DFT results

compound	space group	system	method	volume [Å³/atom]
Al4MoTi	No. 22	-	EAM (force field)	17.1
GeNi2PtSi2	No. 25	at 4 GPa	GGA-PBE	13.1
AlBGa4N6	No. 156	-	r²SCAN	10.3
AgAlMo3Nb3	No. 25	+1.2% strain applied along the [010] axis	r²SCAN	16.6